DFT results

## polar o-HfO2 with 6.25% of the cations replaced by Gd and 1.56% of the O sites left vacant as compensation, (001)-oriented film, ε = 0% (biaxial), one Hf30Gd2O63 special quasirandom structure, monodomain, x1 along the long cell axis, x3 along P referenced to fluorite
r2SCAN+rVV10 results
remark: not checked against measurements
C11: 384 GPa
C22: 393 GPa
C33: 387 GPa
C23: 129 GPa
C13: 117 GPa
C12: 151 GPa

## polar orthorhombic (Pca21) HfO2 with Gd on 6.25% of the cation sites and Ta on 6.25% of the cation sites, stress-free, one quasi-random Hf28Gd2Ta2O64 cell, single domain, axis 1 the long one and 3 along the polarization as counted from fluorite
LDA results
remark: not checked against measurements
C11: 415 GPa
C22: 409 GPa
C33: 388 GPa
C23: 139 GPa
C13: 133 GPa
C12: 169 GPa